Simulation summary

Q: What does ωB97X-D3(BJ) give for gaseous SnMe3(NHMe) (name: trimethyl(methylamido)tin)?
A: The stockholder (Hirshfeld) charge on Sn is 0.56 e, the net Hirshfeld charge of each methyl (CH3) ligand is -0.11 e and the Hirshfeld charge on the methylamido ligand is -0.20 e.

Q: What does ωB97X-D3(BJ) give for gaseous Sn(dmamp)2 (name: bis(1-dimethylamino-2-methyl-2-propoxo)tin)?
A: The stockholder (Hirshfeld) charge on Sn is 0.27 e, the least positive Hirshfeld charge on one 1-dimethylamino-2-methyl-2-propoxo ligand is -0.14 e and the most positive Hirshfeld charge on one 1-dimethylamino-2-methyl-2-propoxo ligand is -0.13 e.

Q: What does ωB97X-D3(BJ) give for gaseous SnCl2(NMe2)⁻ (singlet, anion of: dichloro(dimethylamido)tin)?
A: The stockholder (Hirshfeld) charge on Sn is 0.18 e, the least positive Hirshfeld partial charge among the chlorine atoms is -0.41 e, the most positive Hirshfeld charge on a single Cl atom is -0.38 e and the Hirshfeld charge on the NMe2 ligand is -0.40 e.

Q: What does ωB97X-D3(BJ) give for gaseous SnMeEt⁺ (doublet, cation of: ethyl(methyl)tin)?
A: The stockholder (Hirshfeld) charge on Sn is 0.81 e, the Hirshfeld charge of the methyl ligand is 0.05 e, the charge on the ethyl moiety from Hirshfeld population analysis is 0.14 e, the Hirshfeld spin on Sn is 0.61, the spin population on the CH₃ ligand from Hirshfeld analysis is 0.14 and the Hirshfeld ρ_spin(C₂H₅) is 0.25.

Q: What does ωB97X-D3(BJ) give for gaseous Sn(SH)4 (name: tetrakis(sulfanyl)tin)?
A: The stockholder (Hirshfeld) charge on Sn is 0.41 e and the Hirshfeld partial charge on each hydrosulfide ligand is -0.10 e.

Task: estimate the ωB97X-D3(BJ) result for gaseous SnI4⁻ (doublet, anion of: tin tetraiodide).
Answer: stockholder (Hirshfeld) charge on Sn 0.21 e, least positive Hirshfeld partial charge among the iodine atoms -0.31 e, most positive Hirshfeld charge on a single I atom -0.30 e, Hirshfeld spin on Sn 0.19, minimum Hirshfeld spin population on any I atom 0.20 and highest I Hirshfeld spin population 0.21

Q: What does ωB97X-D3(BJ) give for gaseous SnH2Cl2 (name: dichlorodihydridotin)?
A: The stockholder (Hirshfeld) charge on Sn is 0.51 e, the Hirshfeld charge q(H) per atom is -0.06 e and the Hirshfeld charge q(Cl) per atom is -0.20 e.

Q: What does ωB97X-D3(BJ) give for gaseous SnCl2(NHMe2)⁻ (doublet, anion of: dichloro(dimethylamine)tin)?
A: The stockholder (Hirshfeld) charge on Sn is -0.01 e, the least positive Hirshfeld partial charge among the chlorine atoms is -0.58 e, the most positive Hirshfeld charge on a single Cl atom is -0.46 e, the Hirshfeld charge on the dimethylamine ligand is 0.04 e, the Hirshfeld spin on Sn is 0.85 and the minimum Hirshfeld spin population on any Cl atom is 0.03.

Task: estimate the ωB97X-D3(BJ) result for gaseous SnH2(OH2)⁻ (doublet, in loosely held pieces, anion of: aquadihydridotin).
Answer: stockholder (Hirshfeld) charge on Sn -0.49 e and Hirshfeld spin on Sn 0.94

Q: What does ωB97X-D3(BJ) give for gaseous SnF2⁺ (doublet, cation of: tin difluoride)?
A: The stockholder (Hirshfeld) charge on Sn is 1.29 e, the Hirshfeld charge q(F) per atom is -0.14 e, the Hirshfeld spin on Sn is 0.61 and the Hirshfeld atomic spin population of each F is 0.19.

Task: estimate the ωB97X-D3(BJ) result for gaseous SnF2(OH)2 (name: difluorodihydroxotin).
Answer: stockholder (Hirshfeld) charge on Sn 0.89 e, Hirshfeld charge q(F) per atom -0.28 e and Hirshfeld partial charge of each hydroxide ligand -0.16 e

Q: What does ωB97X-D3(BJ) give for gaseous SnMe3(NC4H8) (name: trimethyl(pyrrolidino)tin)?
A: The stockholder (Hirshfeld) charge on Sn is 0.56 e, the min. Hirshfeld charge per Me ligand is -0.13 e, the highest Hirshfeld charge on any one methyl ligand is -0.11 e and the Hirshfeld charge on the pyrrolidino ligand is -0.20 e.

Q: What does ωB97X-D3(BJ) give for gaseous SnCl3Br⁺ (doublet, cation of: bromotrichlorotin)?
A: The stockholder (Hirshfeld) charge on Sn is 0.67 e, the least positive Hirshfeld partial charge among the chlorine atoms is 0.00 e, the most positive Hirshfeld charge on a single Cl atom is 0.07 e, the stockholder (Hirshfeld) charge on Br is 0.27 e, the Hirshfeld spin on Sn is 0.01 and the minimum Hirshfeld spin population on any Cl atom is 0.00.

Q: What does ωB97X-D3(BJ) give for gaseous SnBrI⁻ (doublet, anion of: bromoiodotin)?
A: The stockholder (Hirshfeld) charge on Sn is -0.17 e, the stockholder (Hirshfeld) charge on Br is -0.41 e, the stockholder (Hirshfeld) charge on I is -0.41 e, the Hirshfeld spin on Sn is 0.86, the Hirshfeld spin on Br is 0.06 and the Hirshfeld spin on I is 0.07.

Task: estimate the ωB97X-D3(BJ) result for gaseous Sn(vinyl) (name: vinyltin).
Answer: stockholder (Hirshfeld) charge on Sn 0.19 e, sum of Hirshfeld atomic charges over the vinyl group -0.19 e, Hirshfeld spin on Sn 0.92 and Hirshfeld spin population on the ethenyl ligand 0.08

Q: What does ωB97X-D3(BJ) give for gaseous SnMe3Br⁻ (doublet, anion of: bromotrimethyltin)?
A: The stockholder (Hirshfeld) charge on Sn is 0.26 e, the min. Hirshfeld charge per Me ligand is -0.26 e, the highest Hirshfeld charge on any one methyl ligand is -0.23 e, the stockholder (Hirshfeld) charge on Br is -0.54 e, the Hirshfeld spin on Sn is 0.55 and the lowest Hirshfeld ligand spin population ρs(CH3) is 0.04.

Q: What does ωB97X-D3(BJ) give for gaseous SnCl2(OiPr)⁺ (singlet, cation of: dichloro(isopropoxo)tin) (remark: the ion is at best metastable)?
A: The stockholder (Hirshfeld) charge on Sn is 0.89 e, the Hirshfeld charge q(Cl) per atom is 0.01 e and the net Hirshfeld charge on the OiPr ligand is 0.09 e.

Task: estimate the ωB97X-D3(BJ) result for gaseous SnMe(NH2)2 (name: diamido(methyl)tin).
Answer: stockholder (Hirshfeld) charge on Sn 0.44 e, Hirshfeld charge of the methyl ligand -0.10 e, stockholder (Hirshfeld) charge on each amido group -0.17 e, Hirshfeld spin on Sn 0.58, spin population on the CH₃ ligand from Hirshfeld analysis 0.15 and lowest Hirshfeld group spin population among the amido ligands 0.12

Task: estimate the ωB97X-D3(BJ) result for gaseous SnHEt3 (name: triethylhydridotin).
Answer: stockholder (Hirshfeld) charge on Sn 0.44 e, Hirshfeld charge of the monatomic H ligand on the Sn center -0.11 e and Hirshfeld group charge per CH2CH3 unit -0.11 e

Task: estimate the ωB97X-D3(BJ) result for gaseous Sn(NEtMe)3⁺ (singlet, cation of: tris(ethylmethylamido)tin) (remark: the ion is at best metastable).
Answer: stockholder (Hirshfeld) charge on Sn 0.77 e, least positive Hirshfeld charge on one ethylmethylamido ligand 0.05 e and most positive Hirshfeld charge on one ethylmethylamido ligand 0.09 e

Task: estimate the ωB97X-D3(BJ) result for gaseous SnH(SiH3)⁺ (doublet, rearranged, cation of: hydrido(silyl)tin).
Answer: stockholder (Hirshfeld) charge on Sn 0.65 e and Hirshfeld spin on Sn 0.91

Task: estimate the ωB97X-D3(BJ) result for gaseous SnHCl⁺ (doublet, rearranged, cation of: chlorohydridotin).
Answer: stockholder (Hirshfeld) charge on Sn 0.68 e, stockholder (Hirshfeld) charge on H 0.19 e, stockholder (Hirshfeld) charge on Cl 0.12 e, Hirshfeld spin on Sn 0.96, Hirshfeld spin on H 0.01 and Hirshfeld spin on Cl 0.03

Task: estimate the ωB97X-D3(BJ) result for gaseous SnO⁺ (doublet, cation of: tin monoxide).
Answer: stockholder (Hirshfeld) charge on Sn 1.15 e, stockholder (Hirshfeld) charge on O -0.15 e, Hirshfeld spin on Sn 0.05 and Hirshfeld spin on O 0.95

Q: What does ωB97X-D3(BJ) give for gaseous SnMe3(iPr) (name: isopropyltrimethyltin)?
A: The stockholder (Hirshfeld) charge on Sn is 0.50 e, the net Hirshfeld charge of each methyl (CH3) ligand is -0.13 e and the Hirshfeld partial charge of the i-Pr group is -0.11 e.